With rev-vdW-DF2, we obtain for CH₃CH₂C(ads) on Mo(110) a shortest interfacial C–Mo bond, adsorbate C to surface Mo of 2.07 Å, a longest C-C bond length in the adsorbate of 1.53 Å and a longest carbon-hydrogen bond length in the adsorbate of 1.11 Å. With r²SCAN+rVV10, we obtain for the reaction O-[C4H12NSi]* + RuCp2 → O-Ru(C5H5)* + [C4H12NSi]C5H5 (RuCp2 = bis(cyclopentadienyl)ruthenium) at a full inhibitor layer of bis(dimethylamino)dimethylsilane (bound by SiMe2(NMe2)2 + H* → SiC4H12N* + C2H7N; 2.1 per nm²) on a-SiO₂ slab with 4.1 surface OH per nm² (lateral cell area: 1.45 nm²) (remark: not checked against measurements; one patch of a glass that a learned potential made; the slab has a lower form) a reaction energy before product desorption, relative to the separated reactants of 3.07 eV and an overall reaction energy, separated reactants to separated products of 3.61 eV. Calculations on the Al_Ni defect 3.8 Å beneath the Si-terminated (111) surface of NiSi₂ with r²SCAN+rVV10 on rescaled rev-vdW-DF2 geometries (remark: the same calculation in rev-vdW-DF2 missed its lab check on pure metals; metastable, as a structure with a displaced host atom lies lower) yield a substitution energy of Al for Ni relative to solid Al and ferromagnetic bulk Ni of 3.43 eV. Calculations on Co incorporated on the W sublattice in W₂C (space group P3̄1m, No. 162) with PBEsol on r²SCAN geometries yield an atomic magnetic moment of cobalt of 0.0 μ_B. Calculations on a ferroelectric Pca2_1 HfO₂(001) film sandwiched between N-terminated WN(0001) electrodes under short-circuit conditions (thickness 8 cation planes, NiAs-structured WN strained in plane to the ferroelectric, atomically sharp interfaces, monodomain, polarization with respect to the cubic fluorite phase) with PBEsol on r²SCAN+rVV10 geometries (remark: not checked against measurements; the electrode is strained by up to 6.7%; an electrode reconstructed) yield a normal component of the electric field within the film (negative if directed against the polarisation) of 14.0 MV/cm. Calculations on CH3O adsorbed on Si-terminated C54-TiSi2(111) with optB88-vdW//rev-vdW-DF2 (remark: the same calculation in rev-vdW-DF2 missed its lab check) yield a formation energy taking CH₄(g), H₂O(g) and H₂(g) as reference states of 0.04 eV. Calculations on the gas-phase reaction CdI → Cd + I with a collision-limit estimate on CCSD(T)//PBE0-D3(BJ) (remark: not checked against measurements) yield a log10 k∞ (s⁻¹), upper bound, 200 °C of 4.4, a log10 k∞ (s⁻¹), upper bound, 300 °C of 6.0 and a log10 k∞ (s⁻¹), upper bound, 400 °C of 7.2. With DD-RSH-CAM, we obtain for In incorporated on the Zn sublattice in ZnSe (remark: a charge may not be stable; this method missed its lab check) a (1-/1+) defect level above the top of the valence band of 3.04 eV and a (1-/1+) defect level below the bottom of the conduction band of 0.04 eV. With r²SCAN, we obtain for the Al-N pair (Al on Cu's site and interstitial N) in Cu (space group Fm-3m) (108-site supercell) an Al–N distance in the lowest-energy configuration found of 1.85 Å. With r²SCAN, we obtain for wurtzite GaN with Y on 33.3% of the cation sites ((0001) film at +3% biaxial strain, one quasi-random Ga32Y16N48 cell, single domain) (remark: the same calculation in r2SCAN+rVV10 missed its lab check) a substrate-clamped piezoelectric constant d33,f in the out-of-plane direction of 11.13 pm/V. Calculations on the surface reaction Ni(CH₃NC(CH₃)NCH₂)_ads → Ni_ads + CH₃NC(CH₃)NCH₂_ads on Ni(111) with harmonic transition-state theory on rev-vdW-DF2 (remark: this method missed its lab check on barriers) yield a log10 of the forward rate constant in s⁻¹ at 200 °C of 7.9, a log10 of the forward rate constant in s⁻¹ at 300 °C of 8.7, a log10 of the forward rate constant in s⁻¹ at 400 °C of 9.2 and a log10 of the reverse reaction rate per site in s⁻¹ at unit coverages and 300 °C of 10.5. Calculations on Mo(CO)6 adsorbed on a full inhibitor layer of acetic acid (bound by AcOH + NH2* → C2H3O2* + NH3; 4.3 per nm²) on amorphous Si₃N₄ with 4.3×10¹⁴ cm⁻² NH₂ and 4.3×10¹⁴ cm⁻² NH (1.16 nm² supercell, gas pressure 10 Pa) with transition-state theory on ωB97M-V//r²SCAN+rVV10 (remark: not checked against measurements; one patch of a glass that a learned potential made; the slab has a lower form; with estimated vibrations) yield a log10 of the equilibrium fractional coverage of the molecular (non-dissociated) precursor state at 250 °C, ignoring its reactions of -6.8. Calculations on the reaction As-As + H2O → As-OH + H-As of one molecule with one As-As bond in amorphous As2Se3 (at one 2.52 Å bond picked for a low transition state, with the attacked As bonded to 2 Se and 1 As, and the leaving As to 2 Se and 1 As at angles of 86° and 96° to the bond) with PBE0-D3(BJ) on r²SCAN+rVV10 geometries (remark: not checked against measurements; a learned potential made the glass; includes a lasting rearrangement of the glass) yield a pre-reaction complex (PRC) formation energy from the free gas molecule and the empty glass host of 0.63 eV. Calculations on the gas-phase dissociative electron attachment e⁻ + GaH3(OH2) → GaH3⁻ + H2O with r²SCAN-D4//ωB97X-D3(BJ) (remark: not checked against measurements) yield a 0 K thermochemical threshold energy of 0.06 eV. With HSE, we obtain for a substitutional Ir impurity in Si (charge 0, spin 1/2, about C3v symmetry, nucleus: Si with 4 Si at 2.35 to 2.36 Å, 7.62 Å from the atom with the most spin, mean of 3 alike) (remark: rough, as it's sensitive to the k-mesh; the isotropic part lacks core polarization) a ²⁹Si a_iso of -5.04 MHz and an A_dip(²⁹Si) (A∥ = A_iso + 2A_dip) of -1.08 MHz. With PBE0-D4//rev-vdW-DF2, we obtain for solid Ti(C13H21)Cl3 (C13H21 has SMILES CCCC[c-]1c(C)c(C)c(C)c1C) (Pbca molecular crystal, 8 f.u. per primitive cell) (remark: the same calculation in rev-vdW-DF2 missed its lab check on differences between like compounds) a magnitude of the static lattice energy (vibrations neglected) of 111.4 kJ/mol, a Δ_subH at 298 K (approximated by static Δ_subE − 2RT) of 106.5 kJ/mol and a D4 vdW part of the vibrationless sublimation energy of 109.7 kJ/mol. Calculations on the gas-phase protolysis ZrCl4 + HCOOH → Zr(HCOO)Cl3 + HCl with PW6B95-D3(BJ)//ωB97X-D3(BJ) (remark: the same calculation in ωB97M-V missed its lab check on transition metals' reaction enthalpies) yield a ΔH_rxn at 298 K of 3.9 kJ/mol. With ωB97M-V//r²SCAN+rVV10, we obtain for Hf(NEtMe)4 adsorbed on bare α-Al2O3(0001) (0.73 intact molecules per nm²) (remark: not checked against measurements) an adsorption energy, negative when adsorption is favourable of -6.41 eV. With scalar-relativistic ωB97M-V, we obtain for a free pair of neutral bromine and iridium atoms (head-on impact, CM-frame energies, lowest electronic state obtained) (remark: not checked against measurements) a classical turning point at 300 eV of 0.931 Å, a classical turning point at 1000 eV of 0.689 Å and a classical turning point at 3000 eV of 0.508 Å. Calculations on an ordered monolayer of the carboxylic acid C5H10O2 (R-COOH → RCOO* + H*, R = butyl, H* on a surface anion) on (001) face of bare monoclinic WO₃ (1-molecule cell, 1.84 molecules/nm²) with BEEF-vdW on rev-vdW-DF2 geometries (remark: not checked against measurements; protons moved, so the layer isn't quite the equation's product) yield an energy change per molecule on reaction of the gas with the uncoated surface (negative if energy is released) of -1.12 eV. With PBE0-D3(BJ)//ωB97X-D3(BJ), we obtain for the gas-phase dissociative electron attachment e⁻ + PdMe2 → PdMe⁻ + CH3 (remark: not checked against measurements) a 0 K thermochemical threshold energy of 1.07 eV. Calculations on a surface Ru atom (bonded to 2 H and 9 Ru; level with the adsorbate-free surface's top heavy atom; one of 3 alike) beside reacted NEt3 (turned into C6H16N (with H from the slab, with no bond to the surface)) on Ru(0001) with 1 ML of H in fcc sites (at a coverage of 0.99/nm²) with RPBE ΔSCF on r²SCAN+rVV10 geometries (remark: its lab check passed, but had no case like this; other products may be lower) yield a Ru 3d5/2 binding energy (referenced to the Fermi level, calibrated to one measured line) of 279.72 eV and a Ru 3d5/2 CLS relative to the substrate component of -0.27 eV. Calculations on the reaction Ti(CH3CH(CH3)O)(NH2)* → Ti(CH3CH(CH3)OH)(NH)* on N/Ti-terminated TiN(100) with optB88-vdW//rev-vdW-DF2 (remark: this method puts whole depositions too far uphill) yield a reaction energy E_rxn, non-interacting separate adsorbates of 1.90 eV. Calculations on the reaction HBr(g) → HBr(surface, split or whole) on rearranged configuration of clean monoclinic HfO₂(001) after HBr adsorption at 11.4 molecules/nm² (lateral cell area of 1.05 nm²) with HSE06//r²SCAN+rVV10 (remark: not checked against measurements; a rebuilt layer, which a real surface needn't reach) yield a mean ΔE_rxn from zero up to this coverage of -0.97 eV and a mean reaction energy between 8.5 nm⁻² and this coverage of -0.53 eV.